Computed values

Calculations on an inhibitor layer of butanethiol (bound by BuSH + OH* → C4H9S* + H2O) on Si(100)-(2×1) surface with one OH and one H per dimer and all OH groups aligned on one side of the row (1.18 nm² cell, 0.8 molecules per nm²) with r²SCAN+rVV10 (remark: this layer may not form) yield a projected vdW area of the molecules per unit surface area, overlaps counted once of 0.28, a widest opening diameter of 8.6 Å and a mean z_top of the molecules above the surface of 3.8 Å.